Within PBEsol, monoclinic Cs₃Rb₅O₄ (space group Cm) is found to have an average electron effective mass of 0.34 mₑ.
triclinic TiGeSi₂N₄O₂ (space group P1) was studied in r2SCAN+D3(BJ)-ATM (remark: doubtful), where its average electron effective mass equals 2.15 mₑ.
Within r²SCAN, tetragonal Ba₃SrAl₂Nb₂O₁₂ (space group I4mm) (remark: doubtful) is found to have an average electron effective mass of 0.45 mₑ.
An atomically thin sheet of rhombohedral HfZr₂Se₆ (space group R3̄) (4-layer stack) was studied in r2SCAN+D3(BJ), where its average electron effective mass equals 0.42 mₑ.
Within PBE, orthorhombic Pb₅SSe₄ (space group Immm) (remark: doubtful) is found to have an average electron effective mass of 0.14 mₑ.
Within rVV10, an atomically thin sheet of rhombohedral SnBiSbTe₄ (space group R3m) (layer number N = 1) is found to have an average electron effective mass of 0.10 mₑ.
Within r²SCAN, monoclinic Zn₃CdS₂SeTe (space group Cm) is found to have an average electron effective mass of 0.16 mₑ.
Within r²SCAN, monoclinic PbSb₂O₃S₃ (space group Cm) (remark: doubtful: the result may have an error that comes from the set-up or the analysis) is found to have an average electron effective mass of 0.80 mₑ.
tetragonal Pb₃SSeTe (space group I4mm) was studied in PBE, where its average electron effective mass equals 0.43 mₑ.
An atomically thin sheet of Pt₂SeSTe₂ was studied in GLLB-SC, where its average electron effective mass equals 1.41 mₑ.
Cs2Sn2Cl3Br3 (space group Amm2) was studied in PBE, where its average electron effective mass equals 0.20 mₑ.
monoclinic Ga₅P₂As₃ (space group Cm) was studied in GLLB-SC, where its average electron effective mass equals 0.08 mₑ.
Within LDA, rhombohedral Sb₂STe₂ (space group R3m) (remark: doubtful) is found to have an average electron effective mass of 0.13 mₑ.
Within LDA, an atomically thin sheet of Sb₄Se₃S₃ is found to have an average electron effective mass of 0.28 mₑ.
Mg2SnGeN4 (space group Pc) was studied in PBE, where its average electron effective mass equals 0.19 mₑ.
MgGeO3 (space group C2/m) was studied in PBEsol, where its average electron effective mass equals 0.34 mₑ.
An atomically thin sheet of monoclinic Sn₂S₃Se (space group Cm) (3-layer stack) was studied in LDA (remark: doubtful), where its average electron effective mass equals 0.37 mₑ.
Within PBEsol, Mg3ZnSSeTe2 (space group Pm) is found to have an average electron effective mass of 0.19 mₑ.
An atomically thin sheet of monoclinic Bi₃SbTe₆ (space group Cm) (3-layer stack) was studied in r2SCAN+D4, where its average electron effective mass equals 0.11 mₑ.
Within PBEsol, orthorhombic SnSiO₄ (space group C222₁) is found to have an average electron effective mass of 0.55 mₑ.
tetragonal Ba₂AlNbO₆ (space group P4/mmm) was studied in r²SCAN (remark: doubtful), where its average electron effective mass equals 0.45 mₑ.
tetragonal Ti₂ZrSnO₈ (space group I4̄) was studied in PBEsol, where its average electron effective mass equals 1.16 mₑ.
A sheet of delta-GaSe (space group P63mc) (1 layer) was studied in PBE+D3(BJ), where its average electron effective mass equals 0.16 mₑ.
RbAlGeO4 (space group P63) was studied in PBE, where its average electron effective mass equals 0.44 mₑ.